- InGaZnO4 (indium gallium zinc oxide) (P2/m), Mn substitutional on Ga, Ga and Zn ordered in rows, charge +2, spin 1, about Cs symmetry, nucleus: In with 6 O at 2.15 to 2.34 Å, 3.61 Å from the atom with the most spin: HSE06 CQ(¹¹⁵In) 235 MHz, EFG asymmetry parameter η 0.49, net spin within the atom's Voronoi cell 0.003 electrons, p contribution to the site's PAW-sphere spin magnetisation 0.002 electrons, atomic d spin population ρd (PAW sphere) 0.001 electrons
- Cl + Cs system (two neutral atoms in free space), different orbitals for different spins, lowest state found: scalar-relativistic CCSD(T) (remark: unlike r2SCAN's) net number of unpaired spins at a separation of 1.3 Å 0.00